Calculated properties

- AlB2N3 (Cm), at 5 GPa: LDA volume per atom 8.2 Å³ per atom
- ZrHf2B6 (P6/mmm): PET-OMAD-S (machine-learned potential) volume per atom 9.9 Å³ per atom
- wurtzite CdSe, -1% biaxial strain in the (0001) plane: PBEsol lattice parameter along the a axis 4.253 Å, lattice parameter c 7.076 Å, theoretical density 5.735 g/cm3, average nearest-neighbor distance 2.619 Å, minimum first-shell coordination distance d_min of Cd 2.619 Å, largest Cd–ligand distance in the first coordination shell 2.628 Å; vs lab value: unstrained CdSe (P63mc): density 5.74 g/cm³ (300 K); unstrained CdSe (wurtzite, P63mc): a = 4.298, c = 7.002 Å (298 K, X-ray diffraction)
- ScRhAu2 (P4/mmm), +1.5% uniaxial strain along [110]: PBEsol density of states within about 0.2 eV of the Fermi energy 0.140 states/eV per atom, energy relative to the unstrained structure 1.249 meV/atom, applied uniaxial stress (σ > 0 for tension) 1.761 GPa
- MgZr2Al (P4/mmm): r2SCAN+rVV10 density of states within about 0.2 eV of the Fermi energy 0.671 states/eV per atom, Fermi velocity averaged over the Fermi surface 3.504 10⁵ m/s
- BaZnGeSi2 (I-4m2): PBEsol ρ(300 K) 33.0 μΩ cm
- HfZr3Sb2 (P1): MACE-MPA-0 (machine-learned potential) S-wave velocity of the polycrystalline material 2.204 km s⁻¹, Debye temperature from elastic wave velocities 261.2 K
- K2ScInO4 (P2/m): PBEsol Debye temperature from elastic wave velocities 489.4 K
- GaB2NAs2 (P3m1), at 6 GPa: LDA (remark: doubtful: the gap is so narrow that the bands may be crossed or inverted) theoretical bandgap 0.13 eV
- IrRh (R-3m): BEEF-vdW volume per atom 14.4 Å³ per atom
- Pt7Ni2 (P-31m), +2.4% biaxial strain in the (11-20) plane: HSE06 (remark: doubtful) energy relative to the unstrained structure 17.26 meV/atom, average in-plane normal stress (+ tensile, − compressive) 7.861 GPa
- GeSSe (P21/c): LDA theoretical bandgap 1.23 eV
- ScPd2Mg2 (P-3m1): HSE06 bulk modulus 79 GPa
- KYIn2I2Cl4 (P1): PET-OMAD-S (machine-learned potential) bulk modulus 9 GPa
- ScZrV2P2 (I4mm): PBEsol volume per atom 14.9 Å³ per atom
- ZnTiN2 (I-42d): PBEsol lowest zone-center optical phonon frequency (negative if imaginary) 151.7 1/cm, mean electronic dielectric constant ε∞ 8.170, directionally averaged long-wavelength refractive index 2.858, signed birefringence (nε − nω) 0.096